Calculated properties

| formula | symmetry | method | ⟨dNN⟩ (Ca site, 4-fold coordination) [Å] |
|---|---|---|---|
| monoclinic SrAg4CaO4 | C2, monoclinic | PBE | 2.273 |